DFT results

| Formula | Symmetry | Functional | Volume [Å³ per atom] |
|---|---|---|---|
| lanthanum manganese iron oxide (LaMnFeO5) | No. 55 | r²SCAN+U | 12.1 |
| MgAg2ZnAl intermetallic | No. 156 | r2SCAN meta-GGA | 18.2 |
| BaLa4Si3O13 | No. 173 | r2SCAN meta-GGA | 14.5 |
| HfPdAl intermetallic | No. 62 | r2SCAN meta-GGA | 17.3 |